{"compound": "PbTaNb2O6", "space_group": "Amm2, No. 38", "method": "LDA", "remark": "doubtful", "mean Pb-site bond distance (CN = 10) [Å]": 2.740}